Calculated properties

tetragonal AlTi2Si (#123); DFT-PBEsol; volume: 14.7 Å³/atom
rhombohedral ZrSi2N4 (#160); DFT-PBEsol (remark: without LO-TO splitting); highest zone-center phonon: 917 cm-1
rhombohedral SrBaPCl (#160); DFT-r2SCAN; mean electronic relative permittivity: 4.906; long-wavelength refractive index (mean over directions): 2.215
trigonal InBaGe (#156); BLYP; density of states within about 0.2 eV of the Fermi level: 0.458 states/eV per atom; mean Fermi velocity: 5.456 10⁵ m/s
CuZn2Si (Pmm2), on the lattice of CuZn2Al; DFT-HSE06; calculated band gap: 0.00 eV
tetragonal Ir2Rh (#139); DFT-PBEsol; density of states within about 0.2 eV of the Fermi level: 0.990 states/eV per atom; mean Fermi velocity: 6.164 10⁵ m/s; Drude plasma energy (mean over directions): 9.432 eV; Drude plasma energy (in the basal plane): 9.707 eV; Drude plasma energy (along c): 8.858 eV; resistivity times mean free path, ρλ (mean over directions): 4.127 10⁻¹⁶ Ω m²
hexagonal Al3PAs2 (#186); PET-OMAD-S+D3(BJ) (machine-learned potential); formation energy: -0.40 eV/atom
tetragonal Ag2KPSe4 (#121); DFT-r2SCAN; hole mass (harmonic mean over directions): 0.478 m_e
Li6SbAs (P4/nmm), 2 + 2 superlattice; N12-SX; calculated band gap: 1.15 eV
monoclinic WSrMg2O6 (#12); rev-vdW-DF2 (remark: doubtful: it includes the strain energy of another functional's geometry); formation energy: -2.70 eV/atom
tetragonal Ga2PtRu (#123); PET-OMat-S (machine-learned potential); shear modulus (Hill average): 68.84 GPa; Young's modulus (Hill average): 183.3 GPa; elastic constant C11: 267.5 GPa; elastic constant C12: 143.3 GPa; elastic constant C13: 137.8 GPa; elastic constant C33: 261.7 GPa
trigonal Sn2ZrO6 (#162); DFT (LDA); volume: 11.8 Å³/atom
rhombohedral Zn3CaSe3Te (#160); vdW-DF3-opt2; calculated band gap: 0.56 eV
rhombohedral ordered Cd0.4Zn0.6S0.2Se0.8 (#160), biaxially strained by -1.5% in the (11-20) plane; DFT-HSE06; volume: 24.3 Å³/atom
Ca2CuZn3 (R-3m); MACE-MPA-0 (machine-learned potential); volume: 19.7 Å³/atom
orthorhombic Al2NP (#26), -3% biaxial (010) strain at constant perpendicular cell length; DFT-PBEsol; energy relative to the unstrained cell: 26.36 meV/atom; mean in-plane stress, positive in tension: -10.02 GPa